## La4PtSeTe2 (space group Imma)
GGA-PBEsol results
ΔH_f: -1.53 eV per atom